{"formula": "Cs2CaO2", "sg": "Ibam, No. 72", "xc": "PBE", "net magnetic moment [μB per atom]": 0.00}
{"formula": "barium magnesium fluoride (BaMgF4)", "sg": "Cmc21, No. 36", "xc": "r2SCAN+rVV10", "formation energy [eV per atom]": -4.06}